Calculated properties

compound	symmetry	theory	G_VRH [GPa]	Young's modulus (Voigt–Reuss–Hill average) [GPa]	Hill-averaged Poisson ratio	longitudinal wave speed cL in a polycrystal [km s⁻¹]	shear sound speed (polycrystalline) [km s⁻¹]	ΘD (elastic) [K]
La2PtPd	No. 26	PET-OMat-S (machine-learned potential)	17.73	49.33	0.391	3.248	1.372	156.8